We ran r2SCAN+rVV10 on Li7MgBi in P3m1, No. 156 and found that its D_calc is 2.69 g/cm³, its E_compound − E_competing phases is 15 meV per atom, its atomisation energy per atom is 2.02 eV per atom and its D(E_F) is 0.17 per eV per atom. When CaLaYHfCON2 in P4/nmm, No. 129 is calculated with r²SCAN, the magnetization M is 0.00 Bohr magnetons per atom. We ran HSE06 on ZnInAlTiN4 in Pc, No. 7 and found that its calculated direct gap E_g^dir is 3.94 eV and its calculated fundamental gap including spin–orbit effects is 3.70 eV. When Sc5Al3 in P63/mcm, No. 193 is calculated with r²SCAN, the atomic volume is 22.0 Å³ per atom. We ran r²SCAN on the (10-10) surface of MoO3 in P63cm, No. 185 and found that its γ_surf is 0.42 J m⁻². We ran r²SCAN on the (20-1) surface of ordered Sn0.75Ge0.25O2 in P2/m, No. 10 and found that its γ_surf is 1.30 J m⁻². We ran r2SCAN+rVV10 on BaSi2-type SrGe2 and found that its D_calc is 4.85 g/cm³, its E_compound − E_competing phases is 24 meV per atom and its atomisation energy per atom is 3.93 eV per atom. When AgCo7Au8O16 in P-3m1, No. 164 is calculated with r2SCAN+U, the bulk modulus B_0 is 186 GPa. When LaY35UMo5O72 in P1, No. 1 is calculated with r²SCAN, the atomic volume is 13.7 Å³ per atom. When Ag4Au9Ga2 in P31m, No. 157 (slab: large) is calculated with r²SCAN (remark: −0.63 eV on another face), the COOH adsorption energy (r2SCAN) is -0.31 eV. We ran r²SCAN on X2-Sc2SiO5 and found that its self-trapped electron level depth is 1.72 eV, its E_ST (electron) is 0.63 eV and its Sc-site electron polaron level below the conduction band edge is 1.72 eV. When Ga4Se3S in P3m1 is calculated with HSE06, the heat of formation is -0.70 eV per atom.